Task: estimate the PET-MAD-S 1.6 (machine-learned potential) result for Ti8CoIr (P21/m) (+1.5% shear strain between [001] and [100]).
Answer: E(ε) − E(0) 0.616 meV/atom and shearing stress (τ) 0.827 GPa

Q: What does r2SCAN give for In5GaP4Sb2 (Cm) ((001) in-plane biaxial strain of -0.8%)?
A: The E(ε) − E(0) is 1.187 meV/atom and the mean in-plane stress σ_∥ (positive = tensile) is -0.850 GPa.

Q: What does HSEsol give for Sr2Cu2O5 (Pbam) (+2.4% uniaxial strain along [100], other dimensions held)?
A: The E(ε) − E(0) is 3.682 meV/atom and the axial stress under uniaxial loading (tensile positive) is 4.009 GPa.

Q: What does PET-OMat-S+D3(BJ) (machine-learned potential) give for Ta3NbO10 (P1) (-3% uniaxial strain along [100])?
A: The E(ε) − E(0) is 5.318 meV/atom and the axial stress under uniaxial loading (tensile positive) is -4.651 GPa.

Task: estimate the PET-OMat-S (machine-learned potential) result for Mo4Au3O12 (Im-3) (ε_biax = +2% in the (001) plane, all other strains zero).
Answer: E(ε) − E(0) 11.95 meV/atom and mean in-plane stress σ_∥ (positive = tensile) 7.241 GPa

Q: What does PBEsol give for La2AsN (P4/mmm) (+2.4% [110] uniaxial strain)?
A: The E(ε) − E(0) is 6.809 meV/atom and the axial stress under uniaxial loading (tensile positive) is 3.730 GPa.

Task: estimate the MACE-MPA-0 (machine-learned potential) result for Co3Al2 (R-3m) (-1.6% [0001] uniaxial strain).
Answer: E(ε) − E(0) 2.668 meV/atom and axial stress under uniaxial loading (tensile positive) -4.196 GPa

Task: estimate the rev-vdW-DF2 result for Ge2TeSe (P4/mmm) (-1% [110] uniaxial strain).
Answer: E(ε) − E(0) 1.394 meV/atom and axial stress under uniaxial loading (tensile positive) -1.746 GPa